When MgCdZn4Se2Te4 (C222) is calculated with DFT-PBEsol (remark: doubtful), the static dielectric constant is 11. When LiICl2 (P6_3/mmc) is calculated with DFT-PBEsol (remark: doubtful), the static dielectric constant is 12. When MgZnS2 (Pmc21) is calculated with DFT-PBEsol, the static dielectric constant is 8. When Ba2LiO2Br (R-3m) (using the Sr2LiO2Br cell parameters) is calculated with r2SCAN+D4, the static dielectric constant is 8. We ran DFT-r2SCAN on Li3NbS3Te (R3m) (+2% biaxial strain parallel to (0001), zero out-of-plane strain) and found that its static dielectric constant is 4. We ran DFT-PBEsol on Li2CaSiS4 (I-42m) and found that its static dielectric constant is 12. When beryllium cadmium sulfide (BeCd4S5) (I-4) (under 2 GPa pressure) is calculated with r2SCAN+D3(BJ), the static dielectric constant is 9. When Cs3Br2Cl (Cmcm) is calculated with DFT-r2SCAN, the static dielectric constant is 5.